Crystal	Space group	expt.	Method	Calculated bandgap energy [eV]
Be2Si2C3	I-4m2	-	hybrid DFT (HSE06)	1.01
beryllium tungstate	F4̄3m	-	DD-RSH-CAM with spin-orbit coupling	9.43
CsW₃S₇	C2	-	G0W0 with spin-orbit coupling	2.07
NbSCl	Pnnm	-	HSE06+D3	1.17
Li2Ca2MgSn2Te6	R3m	-	DD-RSH-CAM with spin-orbit coupling	1.00
Ga₈C₃N₄	R3̄m	-	DFT (r2SCAN)	0.00
2H-copper scandium oxide	-	CuScO2 (phase not stated): optical gap 3.3 eV	hybrid DFT (HSE06)	3.70
zinc aluminum telluride	Ama2	-	hybrid DFT (HSE06)	1.79
Ca5Cd3O8	R-3m	-	hybrid DFT (HSE06)	3.79
Sr₈Ca₇AuO₁₆	C2/m	-	r2SCAN0	2.73
PbLaMgTaO6	R3	-	DD-r2SCANH with spin-orbit coupling	5.12
BC₂N	Cm	BC2N (phase not stated): band gap 2.0 eV	DFT (r2SCAN)	1.54
LiAlHf₂N₄	Pc	-	hybrid DFT (HSE06)	3.73
Sc₂ON	Fd3̄m	-	DFT (r2SCAN)	0.00
AgZn23O24	C2/m	-	r2SCANh	1.20
Mg2Al2O5	C2/m	-	hybrid DFT (HSE06)	6.04